Computed values

geikielite (magnesium titanate), Hf at the Mg position, site fraction 1/8
functional: DFT-LDA
remark: doubtful: it includes the strain energy of another functional's geometry
substitution energy E_sub: 0.11 eV

(001)-oriented O3VZn surface (space group #2), thickness t = 5.0 Å
functional: vdW-DF-C09
IP: 4.29 eV

S2Se2VW (space group #6), neutral S self-interstitial, 24-atom supercell, referenced to the pure elements
functional: r²SCAN+D3(BJ)
ΔEf: 1.64 eV

CaMgGe (space group Pnma)
functional: r2SCAN meta-GGA
cell volume per atom: 23.1 Å³ per atom